{"formula": "Si: the Si(001) surface with 1 N and 1 H added, and 3 Si removed, structure a7bda8", "xc": "PBEsol", "net change in energy since the start [eV]": -1.63}